Computed values

When hexagonal CsZnAs [P6̄m2] is calculated with r²SCAN, the mass per unit volume is 4.929 g cm⁻³, the mean nearest-neighbor separation is 2.912 Å, the lattice parameter a is 4.247 Å, the cell length c is 5.892 Å and the avg. NN distance at the As site (3 neighbors) is 2.452 Å.